Calculated properties

reaction ZrCl4(g) + 5 [Al(CH3)2Cl]2(g) → ZrAl3(s) + 7 Al(CH3)Cl2(g) + 13 CH3(g)
functional: r2SCAN+rVV10//rev-vdW-DF2
remark: this method missed its lab check, putting depositions too far uphill
electronic energy of reaction: 28.28 eV
free energy change of the reaction at 200 °C, 1 bar of each gas: 16.81 eV
free energy change of the reaction at 300 °C, 1 bar of each gas: 14.74 eV
free energy change of the reaction at 400 °C, 1 bar of each gas: 12.69 eV

α-alumina (space group #167), complex formed by Mg substituting for Al and Y substituting for Al, charge +1, spin 1, about C1 symmetry, nucleus: Mg with 5 O at 1.88 to 2.41 Å, part of the defect, 2.51 Å from the atom with the most spin
functional: DD-PBE0 on HSE06 geometries
remark: the isotropic part lacks core polarization
isotropic HFCC of magnesium-25: 2.41 MHz
anisotropic ²⁵Mg hyperfine coupling constant b (A∥ = a + 2b): -0.10 MHz

orthorhombic (Pca2_1) Hf₀.₅Zr₀.₅O₂(001) ferroelectric capacitor with O-terminated RuO₂(100) electrodes at zero bias, 8 cation planes thick, ordered alloy, rutile RuO2 strained to fit the film, abrupt single-domain model, polarization counted from cubic fluorite, with 1/2 O added for each outermost cation at its top interface, at the bottom electrode
functional: LDA on r2SCAN+rVV10 geometries
remark: the same calculation in r2SCAN+rVV10 missed its lab check; sensitive to spin; includes any change in the interface's bonding
change in electron barrier height on polarisation reversal (pointing away from the electrode minus towards it): 1.27 eV

the reaction AlCl3* → AlCl2* + Cl* on Al/Rh-terminated RhAl(110) precovered with 3.0 CH2CHCH2 per nm², 1.01 nm² cell
functional: optB88-vdW//rev-vdW-DF2
remark: the same calculation in rev-vdW-DF2 missed its lab check on clean surfaces' barriers
intrinsic activation energy of the surface step, from the adsorbed reactant: 0.74 eV
transition-state energy referenced to the vapour-phase reactant: -1.61 eV

MFM capacitor at 0 V (ferroelectric: Pca21 Hf₀.₅Zr₀.₅O₂ (001), both electrodes: Si-terminated CoSi₂ (001)), 8 cation planes thick, ordered alloy, fluorite-type CoSi2 strained to fit the film, abrupt single-domain model, polarization counted from cubic fluorite, with 1/2 O removed and 1/2 F added for each outermost cation at its top interface, polarized away from the top interface, planes counted from the interface that the polarization points away from
functional: r2SCAN+rVV10
remark: not checked against measurements; the electrode is strained by up to 5.1%
layer-averaged cation Bader charge (cation layer 7): 2.66 e
layer-averaged cation Bader charge (cation layer 8): 2.29 e

C on N's site with added H near the interface of Al2O3 on GaN(0001), 1.5 Å into the GaN from interface 1, the Ga face, (0001), of GaN against Al2O3
functional: HISS
remark: one site in one model; a metastable level in HSE06; its depth differs with its charge; the same calculation in HSE06 missed its lab check
(+1/0) charge transition level above the VBM of GaN: 0.69 eV

amorphous 2:1:1 indium-gallium-zinc oxide, O atom (neighbours Ga at 1.81 Å (which has 4 O), In at 2.08 Å (6 O)), quenched structure 8, no defects, broadening of 1 eV, energy axis shifted so the ZnO peak matches experiment
functional: r2SCAN with a full core hole
remark: not checked against measurements; a learned potential made the glass
oxygen K-edge photoabsorption cross section at peak 1 of 3: 1.02 Mb
absolute height of the 2nd of 3 peaks in the oxygen K-edge absorption spectrum: 0.86 Mb
O K-edge XANES peak cross-section (peak 3 of 3): 0.48 Mb

baddeleyite-type hafnium oxide, complex formed by Sc substituting for Hf and Cu at an interstitial site, total magnetic moment 0 μB for q = 0 and 1 μB for q = -1, metastable configuration at q = 0
functional: HSE
remark: one charge is never the lowest (negative U); from an extrapolated curve; such values missed their lab check
structural relaxation energy of the q = -1 state from the atomic positions of the q = 0 state: 1.01 eV
Huang-Rhys parameter for charge state -1, from the relaxed geometry of charge state 0: 29

amorphous ternary oxide containing gallium and zinc in a mole ratio of 1 to 1, O atom (bonded to 2 Ga and 1 Zn; 2.44 Å from the defect) at an O vacancy holding one H (charge -1; as H on metal; the missing O was bonded to 2 Ga and 1 Zn; nearest metals Ga at 1.2 Å, Ga at 1.8 Å, Zn at 2.1 Å, Ga at 3.4 Å and Ga at 3.7 Å)
functional: r²SCAN
remark: not checked against measurements; a learned potential made the glass; metals trap two of the electrons; without the cell's charged background, about 0.2 eV higher per unit of positive charge; with the core hole its sign may differ
O 1s binding energy shift without final-state effects, relative to the O average in the defect-free film: -0.05 eV
O 1s binding energy shift without final-state effects, relative to the same atom in the absence of the defect: 0.00 eV

F-substituted anatase TiO₂ (I41/amd) ([F] = 9.1×10²⁰ cm⁻³, 1.56% of O sites), periodically doped with neutral impurities, r2SCAN cell parameters from before doping, excluding SOC
functional: r²SCAN
remark: the same calculation in HSE06 missed its lab check
calculated ΔEg (undoped host, same electron density, jellium background): 0.042 eV
m*_opt (undoped host + jellium, same electron concentration): 0.880 m0
unscreened plasma energy ħω_p of the undoped host at the same electron density in jellium: 1.20 eV

Mg at the coincidence interface of Mo(110) with N-terminated wurtzite AlN(000-1), one solute atom per 0.84 nm², matched at 6:5 surface cells, rotated by 19.5°, AlN strained by 1.4% and -0.6%
functional: r²SCAN
remark: this method missed its lab check; an idealized interface, with no sites tried inside the AlN; includes a transfer of charge that parted faces wouldn't have
Rice-Wang ΔW_sep per solute, solute retained on the cleaved AlN surface (< 0 embrittling): -3.47 eV
shift in the work of separation per unit interface area due to segregation, for cleavage leaving the solute on AlN: -0.66 J/m2

antipolar orthorhombic (Pbca) ZrO₂ doped with 12.5 cat.% Sc, charge-compensated by oxygen vacancies on 3.12% of the O sites, lattice-matched to the polar phase's (001) plane under -2% biaxial strain, own minimum-energy orientation, cation disorder from a single Zr₂₈Sc₄O₆₂ SQS
functional: DFT-LDA
remark: not checked against measurements
min(apc, bpc, cpc): 4.924 Å
length of the middle pseudocubic axis: 5.045 Å
largest of the three pseudocubic cell lengths: 5.199 Å

Mn substituting for Si at the coincidence interface of Si-terminated NiSi2(111) with O-terminated α-quartz SiO2(0001), substituting for Si 2.2 Å from the interface plane, one solute atom per 0.88 nm², matched at 7:4 surface cells, rotated by 19.1°, SiO2 strained by 2.4% and 2.4%
functional: r²SCAN
remark: not checked against measurements; an idealized interface, with no sites tried inside the SiO2; the partner has distorted
ΔE_seg from a substitutional site in bulk NiSi₂ (negative = attractive): 0.95 eV

aluminum nitride (AlN), Hg substituting for Al, q = +1, S = 1, approx. Cs point group
functional: PBEsol on HSE06 geometries
integrated spin density summed over all Al sites: 0.06 electrons
integrated spin density summed over all Hg sites: 0.20 electrons
integrated spin density summed over all N sites: 1.74 electrons

amorphous 4:1:1 indium-gallium-zinc oxide, In atom (bonded to 6 O; to 5 O without the defect; 3.00 Å from the defect) at an O vacancy (charge +2; the missing O was bonded to 3 In; nearest metals In at 2.3 Å, In at 2.5 Å, In at 2.8 Å, In at 3.0 Å and In at 3.1 Å)
functional: r²SCAN
remark: not checked against measurements; a learned potential made the glass; without the cell's charged background, about 0.2 eV higher per unit of positive charge; with the core hole its sign may differ
In 1s binding energy shift without final-state effects, relative to the In average in the defect-free film: 0.32 eV
In 1s binding energy shift without final-state effects, relative to the same atom in the absence of the defect: 0.26 eV

amorphous ternary oxide containing indium and zinc in a mole ratio of 1 to 5, H atom (neighbours Zn at 1.66 Å (which has 3 O), In at 1.89 Å (4 O); nearest O at 2.61 and 2.66 Å) at an O vacancy with one H 2.6 Å away (charge +1; as H on metal; the missing O was bonded to 1 In and 3 Zn; the metals nearest to the vacant site are Zn at 2.4 Å, Zn at 2.6 Å, Zn at 2.7 Å, In at 2.9 Å and Zn at 3.1 Å)
functional: r²SCAN
remark: such values missed their lab check, which had only other elements; a learned potential made the glass; includes a lasting rearrangement of the glass
²H QCC (C_Q): 0.065 MHz
EFG asymmetry parameter η: 0.37

gas-phase ligand exchange Cu(dmap)2 + SiH2I2 → Cu(dmap)I + SiH2IOCH(CH2N(CH3)2)(CH3), dmap: 1-dimethylamino-2-propoxide
functional: PBE0-D3(BJ)//ωB97X-D3(BJ)
remark: not checked against measurements
ΔrH(298 K): -72.0 kJ/mol

clean β-Ga₂O₃(010) surface, C atom (bonded to 3 H and Si; C-Si 1.85 Å) of intact adsorbed SiMe2(NMe2)2, surface coverage 0.73 nm⁻²
functional: r2SCAN ΔSCF on r2SCAN+rVV10 geometries
remark: its lab check passed, but had no case like this; the surface is metastable, as it has a lower form; at best metastable, as a reacted form is lower
binding energy Eb of the carbon 1s level with respect to the vacuum level of the surface without adsorbates (calibrated to one measured line): 290.48 eV

an O vacancy with added H near the interface of amorphous ZrO2 on amorphous Al2O3, 0.1 Å into the amorphous Al2O3 from interface 1
functional: HSE
remark: one site in one model; a metastable level; the glass itself may hold the carrier; the passivant doesn't stay bonded at the defect; a nearby site is lower; a lower state of another sort isn't counted; includes a wider rearrangement of the stack; this method missed its lab check
(+3/+2) charge transition level above the VBM of amorphous ZrO₂: 4.74 eV

iridium monosilicide (IrSi) (space group #62), Br at a vacancy trap on the Si sublattice
functional: RPBE on rescaled r2SCAN geometries
remark: not checked against measurements; the lowest interstitial has a host atom off its site, which may take a high barrier to reach; the small cell strains the interstitial, raising its energy
common logarithm of the vacancy content per matrix atom that puts half of the Br in Br–vacancy complexes at 100 °C: -64.6
common logarithm of the vacancy content per matrix atom that puts half of the Br in Br–vacancy complexes at 400 °C: -35.7
common logarithm of the vacancy content per matrix atom that puts half of the Br in Br–vacancy complexes at 800 °C: -22.3

bare C54-TiSi2(001), Se atom (in HSe; bonded to H, and to Si and Ti of the surface) of reacted H2Se (split into HSe (on Si and Ti) and H (on Si and Ti)), coverage 0.64 per nm²
functional: RPBE ΔSCF on r2SCAN+rVV10 geometries
remark: not checked against measurements; the thin slab distorts; the surface is metastable, as it has a lower form; other products may be lower
Se 3d5/2 BE shift from Se with 2 bonded H neighbors in H₂Se vapor (WF of the adsorbate-free surface added): -3.93 eV

two-HF pathway for Si–N cleavage of the silicon nitride model cluster Si(OH)F₂-NHSiH₃ in water, associative route in 1 M pre-associated etchant with 3 extra explicit solvent waters
functional: r2SCAN-D4/SMD//B3LYP-D4
remark: this method missed its lab check; ωB97M-V's Si-N barriers are far below those from measured etch rates
maximum Gibbs energy rise from the reactants or any minimum to a later transition state at 25 °C: 34.0 kJ/mol
common logarithm of the transition-state theory (TST) rate per bond per second with 1 molar pre-associated etchant at 25 °C: 6.8

4H-silicon carbide (space group #186), complex formed by B substituting for Si and B substituting for Si, 4H polytype, charge -1, C1 symmetry, local vibrational mode: the 3rd highest of 5, mostly of atoms other than the defect's B and B, in a phonon gap
functional: HSE06 at r2SCAN's lattice
remark: its lab check passed, but had no case like this
harmonic wavenumber ν̃: 710 1/cm

polar orthorhombic (Pca21) ZrO2 with C on 3.12% of the anion sites and compensating vacancies on 3.12% of the O sites, stress-free, Zr32C2O60 cell
functional: DFT-LDA
mean static dielectric constant at fixed strain: 27.1
static relative permittivity εr along the long axis a at constant strain: 22.4
clamped static relative permittivity along b: 28.1
polar-axis (c) static dielectric constant, strain-clamped: 30.7

MnP-type NiSi (011) twin boundary with Co in place of Ni, 3.01 at/nm² of solute
functional: LAK + Landauer transport
remark: the same calculation in r2SCAN missed its lab check on pure metals' clean boundaries; the solute hardly binds there; the solute's site lies off the boundary plane; may not be converged
RA_doped − RA_clean: 1.25 fΩ m²
ASR (area-specific resistance): 3.14 fΩ m²
average reflection probability R: 63.7 %
Landauer conductance per unit area: 0.2030 ×10¹⁵ S/m²

clean anatase-TiO₂(101) slab, O atom (bonded to C, and to Ti of the surface) of intact adsorbed acetone, surface coverage 0.86 nm⁻²
functional: r2SCAN on r2SCAN+rVV10 geometries
Bader charge on O in the ground state: -1.21 e
q_Bader(O) with the core hole (hole charge included): -0.71 e
number of electrons gained by the adsorbate on core-hole formation from Bader analysis, which overestimates the charge transfer: 0.15

amorphous SiO_x (x = 1.75) in a supercell of composition Si₄₀O₇₀, reaction Si-O + HBr → Si-Br + H-O of one molecule with one Si-O bond, one bond chosen as representative, 1.63 Å long, coordination 4 O at the attacked Si and 2 Si at the leaving O, angle at that O 137°
functional: r2SCAN on r2SCAN+rVV10 geometries
remark: barely checked against measurements; the glass is a bond-switching model; probably about 0.2 eV too low, to judge by coupled cluster on molecules
transition-state energy relative to the gas-phase molecule and pristine glass: 1.87 eV
reaction barrier measured from the molecule's most stable state beside the bond: 1.69 eV

vanadium nitride (VN) (space group #187), interstitial Ni (Niᵢ) diffusion
functional: r²SCAN
Bader charge of Ni in the lowest-energy configuration: -0.06 e
magnetic moment of Ni in the lowest-energy state: 0.13 μB
defect-induced volume change upon relaxation, lowest-energy state: 14.7 Å³
shortest Ni–N interatomic distance in the most stable configuration: 1.76 Å
shortest Ni–V interatomic distance in the most stable configuration: 2.20 Å

Al7BN8 (space group Cm), Er on Al's site, an ordered alloy, on the 4b site with 4 N neighbours at a mean 1.90 Å
functional: HSE
remark: the carriers may be the host's own; the host's gap may be too narrow; 4f levels left out
charge-state transition level (2+/0) referenced to the VBM: 1.09 eV
charge-state transition level (2+/0) under the CBM: 3.96 eV

h-boron nitride (space group #194), complex formed by Al substituting for B and Be substituting for B, at the measured lattice, charge +1, spin 1, about C1 symmetry, nucleus: N with 1 B at 1.42 Å, 1 Be at 1.58 Å and 1 Al at 1.79 Å, with the most spin
functional: HSE
isotropic ¹⁴N hfcc: 10.6 MHz
nitrogen-14 anisotropic hyperfine parameter (A∥ − a)/2: 17.4 MHz
¹⁴N quadrupole coupling constant e²qQ/h: 5.01 MHz
EFG asymmetry parameter η: 0.21
spin density integrated over the atom's Voronoi cell: 0.705 electrons
PAW-sphere s spin population of the atom: 0.017 electrons

amorphous ternary oxide containing gallium and zinc in a mole ratio of 5 to 1, O atom (bonded to 2 Ga; 2.68 Å from the defect) at an O vacancy holding one H (charge +1; as H on metal; the missing O was bonded to 3 Ga; nearest metals Ga at 1.6 Å, Ga at 2.0 Å, Ga at 3.0 Å, Ga at 3.1 Å and Zn at 3.3 Å)
functional: HSE06 on r2SCAN geometries
remark: such values missed their lab check; a learned potential made the glass; includes a lasting rearrangement of the glass
C_Q(¹⁷O): -5.40 MHz

*CH₃NH → *CH₃N + *H on NiAl(100) (Al-terminated)
functional: RPBE//rev-vdW-DF2
remark: not checked against measurements
reaction energy relative to isolated adsorbed species, without coadsorbate interactions: 0.34 eV